Co-for-Si substitution at the Ru(0001)/Si-terminated CoSi₂(111) CSL interface, most stable site, one antisite atom per 0.86 nm², matched at 7:13 surface cells, rotated by 5.2°, Ru strained by 2% and 2% / r2SCAN meta-GGA (remark: an idealized interface, with no sites tried inside the Ru) / shortest Co-Si bond length at the antisite atom: 2.30 angstrom / nearest-neighbor Co-Co separation around the Co antisite: 2.55 angstrom / q_Bader(Co antisite): -0.26 e / local magnetic moment (Hirshfeld) on the Co antisite atom: 0.00 Bohr magnetons / V_Voronoi of the Co antisite atom: 10.8 Å3